Formula; Space group; Case; Method; Remark; Result
clean amorphous InGaZnO₄ surface; -; F atom (bonded to Si) of intact adsorbed SiF4, adsorption density 0.86 nm⁻²; PBEsol ΔSCF on r2SCAN+rVV10 geometries; "not checked against measurements; one small patch, and a learned potential made the glass"; F 1s binding energy shift relative to F bonded to Si in gas-phase SiF₄ -3.64 eV
alpha-quartz O₂Si; P3₂21; nitrogen interstitial defect (Nᵢ), total spin moment of 1 μB in the 0 charge state and 0 μB in the -1 charge state; DD-r2SCAN; -; "(0/-1) acceptor level above the valence band 6.79 eV; (0/-1) acceptor level below the conduction band 3.79 eV"